DFT results

H_i in amorphous InGaZnO4 generated with a cooling rate of 270 K/ps, 168-atom sample no. 4, Fermi level at the conduction band minimum, against ½H2 by HISS (remark: a learned potential made the glass; the activation energy is too high, to judge by measurements) => sum of the lowest formation energy and the long-range migration barrier, charge +1 0.54 eV